Simulation summary

CuLi3 [Pmm2, #25] by HSE -> density of states within about 0.2 eV of the Fermi level 0.309 states/eV per atom, mean Fermi velocity 8.368 10⁵ m/s, shear modulus (Hill average) 7.99 GPa, Young's modulus (Hill average) 21.71 GPa, Poisson's ratio (Hill average) 0.358, longitudinal speed of sound in a polycrystal 4.008 km/s
MgPtSi [P4/nmm], on the lattice of MgNiSi by OFR2 -> density of states within about 0.2 eV of the Fermi level 0.361 states/eV per atom
ordered HfSe1.5Te0.5 [P3m1, #156], -2.25% axial strain along [1-100] at fixed cross-section by SOGGA -> density of states within about 0.2 eV of the Fermi level 0.197 states/eV per atom
CrRb2Cl4 [I4/mmm, #139] by OFR2 -> density of states within about 0.2 eV of the Fermi level 0.128 states/eV per atom, spin polarisation near the Fermi level 100 %, largest spin moment on one atom 3.733 μB; vs experiment: ordered moment 3.8 μB (K2NiF4 type, for Cr, 4.3 K, neutron scattering)
MgRh2 [Fd-3m] by r²SCAN -> density of states within about 0.2 eV of the Fermi level 0.954 states/eV per atom
MgLi5 [P-62m] by r²SCAN -> density of states within about 0.2 eV of the Fermi level 0.434 states/eV per atom
MgNiP [P63/mmc] by LDA (VWN) -> density of states within about 0.2 eV of the Fermi level 0.542 states/eV per atom
D03 Mn3Si, -2.4% [001] uniaxial strain by vdW-DF-cx -> density of states within about 0.2 eV of the Fermi level 1.123 states/eV per atom, mean Fermi velocity 1.740 10⁵ m/s, spin polarisation near the Fermi level 57.33 %, largest spin moment on one atom 2.043 μB; vs experiment: unstrained Mn3Si (DO3, Fm-3m): ordered moment 1.7 μB (for Mn, B site, neutron diffraction)
MgZr3N [Pmmm], -3.6% biaxial strain in the (100) plane by HSE -> density of states within about 0.2 eV of the Fermi level 0.353 states/eV per atom, energy relative to the unstrained cell 42.05 meV/atom, mean in-plane stress, positive in tension -10.56 GPa
Sn2GaAuBa [I4mm, #107] by MS-B86bl -> density of states within about 0.2 eV of the Fermi level 0.331 states/eV per atom
ordered TiSi0.5Ge0.5 [Cmmm, #65] by DFT-LDA -> density of states within about 0.2 eV of the Fermi level 0.635 states/eV per atom
SnOs2Ti [Fm-3m, #225], at the lattice parameters of TiOs2Ge by rSCAN -> density of states within about 0.2 eV of the Fermi level 0.034 states/eV per atom
GaAu4Hf [Cmmm, #65] by HSE -> density of states within about 0.2 eV of the Fermi level 0.177 states/eV per atom
ZnCuLiMg [F-43m, #216] by GGA-PBEsol -> density of states within about 0.2 eV of the Fermi level 0.307 states/eV per atom, mean Fermi velocity 10.83 10⁵ m/s, shear modulus (Hill average) 17.48 GPa, Young's modulus (Hill average) 47.46 GPa, elastic constant C11 58.95 GPa, elastic constant C12 54.07 GPa
NiSiP [F-43m, #216] by SOGGA11 -> density of states within about 0.2 eV of the Fermi level 0.625 states/eV per atom, mean Fermi velocity 5.165 10⁵ m/s
Al2AgMgSr [Imm2, #44], at the lattice parameters of SrMgInAl2 by r²SCAN -> density of states within about 0.2 eV of the Fermi level 0.497 states/eV per atom, Drude plasma energy (mean over directions) 5.089 eV, resistivity times mean free path, ρλ (mean over directions) 14.54 10⁻¹⁶ Ω m²